{"compound": "SrW2O7", "space_group": "P1", "method": "r2SCAN meta-GGA", "formation energy [eV per atom]": -2.61}
{"compound": "Cu5FeRh6O13", "space_group": "P-6m2", "method": "r2SCAN+U", "gain of the lowest order found, collinear or not, over the try's own [meV per magnetic atom]": 22.5, "gain of a non-collinear order with the crystal held [meV per magnetic atom]": 27.5, "angle between the nearest spins that lie on no one line [°]": 120, "gain of a non-collinear order over the lowest collinear one [meV per magnetic atom]": 22.5, "gain of a non-coplanar order over the lowest flat or collinear one [meV per magnetic atom]": 0.0, "magnetisation with spins free to turn [T]": 0.00}
{"compound": "HoNiPb5", "space_group": "P2/m", "method": "r2SCAN meta-GGA", "remark": "4f moments left out", "magnetic moment [μB per atom]": 0.00}
{"compound": "ordered In0.25Al0.75As", "space_group": "P-43m", "method": "HSE06 hybrid DFT", "formation energy [eV per atom]": -0.54}